HSE06 with spin-orbit coupling where it matters, averaged at 300 K predicts that rock salt AgF has a HSE06 mean hole effective mass mh* of 1.55 m₀.

HSE06 with spin-orbit coupling where it matters, averaged at 300 K, over all directions gives MgCdZn2Te4 in #8 (carriers: both) a HSE06 mean hole effective mass mh* of 0.52 m₀.